Calculations on Fe incorporated on the Cd sublattice (Fe(Cd)) in chalcopyrite As2CdSn (substitution level 1/8) with r²SCAN yield a substitution energy of 1.00 eV.
With r²SCAN, we obtain for tetragonal Cd4S2SeTe (No. 82) an electron band mass of 0.11 m_e.
Calculations on the (10-11) surface plane of trigonal magnesium beryllium nitride (MgBe2N2) (No. 164) (film thickness 9.1 Å) with TASK yield an ionization potential of 3.77 eV.
Calculations on Pb incorporated on the Al sublattice (Pb(Al)) in rhombohedral Ba2Mg3Al intermetallic (No. 166) (substitution level 1/4) with HSE (remark: doubtful: it includes the strain energy of another functional's geometry) yield a substitution energy of -1.08 eV.
Calculations on Al incorporated on the Fe sublattice (Al(Fe)) (next to 3 Fe and 5 Si) in trigonal iron silicide (Fe2Si) (No. 164) (substitution level 1/24) with HSE (remark: doubtful: it includes the strain energy of another functional's geometry) yield a substitution energy of -0.33 eV.
Calculations on monoclinic BiIn2Sb3Te9 (No. 8) with r2SCAN+D3(BJ) yield a mean atomic volume of 32.7 A^3/atom.
Calculations on As incorporated on the Si sublattice (As(Si)) in orthorhombic calcium aluminum silicide (Ca4Al3Si) (No. 25) (substitution level 1/4) with GGA-PBEsol yield a substitution energy of -1.18 eV.
Calculations on the (10-10) surface plane of trigonal lithium rhodium selenide (LiRhSe2) (No. 164) (film thickness 9.8 Å) with MS2 yield an ionization potential of 5.31 eV.
With HSE, we obtain for Cl incorporated on the S sublattice (Cl(S)) (next to 2 Mo and 1 W) in a sheet of MoS2Se2W (substitution level 1/12) (remark: doubtful) a vacuum work function of 3.85 eV.
With GGA-PBEsol, we obtain for the (10-10) surface plane of hexagonal Au3Cu2Zn3 intermetallic (No. 189) (film thickness 18.1 Å) an electronic density of states near the Fermi level (within about 0.2 eV) of 0.321 states/eV per atom.
With r²SCAN, we obtain for Cu2Ga2SeTe3 (Cm) a unit cell dimension a of 11.79 Å, a b-axis length of 8.421 Å, a cell parameter along the c axis of 8.383 Å, a calculated density of 5.812 g/cm3, a mean nearest-neighbour distance of 2.494 Å and a β (conventional cell) of 90.27 degrees.
Calculations on PtPdNi2SiGe3 (Pm) with MACE-MPA-0 (machine-learned potential) yield a modulus of rigidity (Hill average) of 52.78 GPa, a polycrystalline Young's modulus (Hill) of 140.2 GPa, a highest Gamma-point phonon wavenumber of the calculated cell of 345.1 cm⁻¹, an alloy formation enthalpy from the Pm parent compounds PtPdNi2Ge4 and PtPdNi2Si4 of 5.162 meV atom⁻¹, a Poisson's ratio (Hill) of 0.328 and a longitudinal sound speed in the polycrystalline material of 4.691 km/s.
With SevenNet-l3i5 (machine-learned potential), we obtain for neutral antisite Sc on the Ru sublattice (Sc(Ru)) in cubic potassium scandium ruthenium oxide (K2ScRuO6) (No. 225) (40-atom supercell, elemental reference states) a ΔEf of -1.69 eV.
With r²SCAN, we obtain for the (11-20) surface plane of trigonal C2HfNTi2 (No. 156) (film thickness 9.3 Å) a mean nearest-neighbour distance of 2.078 Å, a geometric slab thickness excluding atomic radii of 7.901 Å and a smallest interatomic separation of 1.993 Å.
With MACE-MPA-0 (machine-learned potential), we obtain for orthorhombic copper gallium silicide (Cu8GaSi2) (No. 71) a modulus of rigidity (Hill average) of 39.38 GPa, a polycrystalline Young's modulus (Hill) of 106.8 GPa, a highest Gamma-point phonon wavenumber of the calculated cell of 334.6 cm⁻¹, a Poisson's ratio (Hill) of 0.356, a longitudinal sound speed in the polycrystalline material of 4.847 km/s and a shear sound speed (polycrystalline) of 2.290 km/s.
Calculations on BaSr5ZrO8 (Immm) with GGA-PBEsol yield a mean atomic volume of 17.7 A^3/atom.
Calculations on P incorporated on the O sublattice (P(O)) (next to 1 Ti and 3 Zn) in ordered inverse spinel O4TiZn2 (substitution level 1/16) with MACE-MPA-0 (machine-learned potential) yield a substitution energy of 5.17 eV.
With HSE03, we obtain for Li incorporated on the Ga sublattice (Li(Ga)) (5-fold site) in tetragonal LaZnGa3 intermetallic (No. 107) (substitution level 1/15) an electronic density of states near the Fermi level (within about 0.4 eV) of 0.255 states/eV per atom.
Calculations on a neutral Cu interstitial (Cu(i)) in tetragonal Sc4ZrCu intermetallic (No. 123) (24-atom supercell, elemental reference states) with GGA-PBEsol yield a ΔEf of 0.70 eV.
With LDA, we obtain for Sb incorporated on the Se sublattice (Sb(Se)) in orthorhombic O3SeSr (No. 62) (25% Sb-doped) (remark: doubtful) a net spin magnetisation per cell of 0.187 μB and a largest on-site spin moment of 0.036 μB.
Calculations on tetragonal sodium silver tantalum nitride (NaAgTa2N4) (No. 82) with GGA-PBEsol yield a B0 of 98 GPa.
Calculations on Be2ZnCd2SSe4 (Cm) with HSE yield a theoretical VBM–CBM gap of 2.57 eV.
Calculations on the (100) surface plane of tetragonal AsCa2H (No. 129) (film thickness 8.7 Å) with LDA (remark: doubtful: it includes the strain energy of another functional's geometry) yield a surface energy γ of 0.78 J/m².
Calculations on rhombohedral CoAuSn4 intermetallic (No. 166) with r²SCAN yield a heat of formation of 0.00 eV/atom.
Calculations on rhombohedral zirconium selenide (ZrSe2) (No. 166) with r2SCAN+D3(BJ) yield a modulus of rigidity (Hill average) of 16.97 GPa, a polycrystalline Young's modulus (Hill) of 43.51 GPa, a C11 of 115.6 GPa, a C12 of 24.32 GPa, a C13 of 9.42 GPa and a C33 of 34.86 GPa.
With HSE, we obtain for a neutral Ca interstitial (Ca(i)) in orthorhombic SrCa2Pt intermetallic (No. 62) (supercell size: 32 atoms) (remark: doubtful: the moment doesn't fit the electron count, so bands are partly filled on this k-mesh) a theoretical occupied-unoccupied gap of 0.000 eV, a net spin magnetisation per cell of 1.506 μB and a largest on-site spin moment of 0.035 μB.
Calculations on monoclinic Co2Pt5Ni3 intermetallic (No. 12) with OFR2 yield an electronic density of states near the Fermi level (within about 0.4 eV) of 1.158 states/eV per atom, a spin polarisation near the Fermi level of -45.42 % and a largest on-site spin moment of 1.968 μB.
With r²SCAN, we obtain for Ni incorporated on the Nb sublattice (Ni(Nb)) in cubic double perovskite AlNbO6Sr2 (substitution level 1/4) a theoretical maximum bandgap in the neighbourhood of the Fermi energy of 1.798 eV and a theoretical occupied-unoccupied gap of 0.000 eV.
With HSE, we obtain for a neutral Pb vacancy in Zr2PbO2 (I4/mmm) (25-atom cell, from the pure elements) (remark: doubtful: it includes the strain energy of another functional's geometry) a ΔEf of 1.62 eV.
With r2SCAN+rVV10, we obtain for the (100) surface of YCuBC (P4/nmm) (7.1 Å film) a vacuum work function of 3.51 eV.
With BEEF-vdW, we obtain for Zr incorporated on the Sc sublattice (Zr(Sc)) in tetragonal calcium scandium palladium arsenide (Ca2ScPd3As4) (No. 115) (substitution level 1/4) an electronic density of states near the Fermi level (within about 0.4 eV) of 0.360 states/eV per atom.
With N12-SX, we obtain for a neutral vacancy on the S sublattice (V(S)) (site 2 of 4) in a sheet of PS4Sc (supercell size: 36 atoms) (remark: doubtful) a conduction band minimum below the vacuum level of 4.03 eV.